Calculated properties

Within rev-vdW-DF2, CH<sub>3</sub>CH<sub>2</sub>CH<sub>2</sub>* → CH<sub>3</sub>CH<sub>2</sub>CH* + H* on the Si-terminated NiSi<sub>2</sub>(111) surface (remark: this method missed its lab check) is found to have an E<sub>TS</sub> − E<sub>IS</sub>, with the adsorbed reactant as initial state of 1.76 eV.